Simulation summary

gas-phase dissociative electron attachment e⁻ + MoMeCl → MoMe⁻ + Cl
functional: B2GP-PLYP-D3(BJ)//ωB97X-D3(BJ)
remark: not checked against measurements; spin-contaminated
thermochemical threshold E_th(0 K): 3.61 eV